DFT results

DFT (PBEsol) predicts that SiN2 (space group Pa-3) (uniaxially strained by +0.5% along [110]) has a volume per atom of 7.3 Å3/atom.